We ran LAK on rock salt PbSe in #225 (ε<sub>biax</sub> = +0.5% in the (111) plane) and found that its elastic strain energy is 0.321 meV per atom and its average in-plane stress (tensile positive) is 0.367 GPa.
We ran PET-OMAD-S (machine-learned potential) on trigonal Sn<sub>2</sub>ZnSe<sub>3</sub> in #164 and found that its elastic stiffness constant C<sub>44</sub> is 27.49 GPa, its VRH Poisson's ratio is 0.339, its speed of sound (longitudinal, polycrystalline) is 3.649 km/s, its transverse elastic wave velocity in the polycrystal is 1.799 km/s and its Debye characteristic temperature from elastic data is 210.4 K.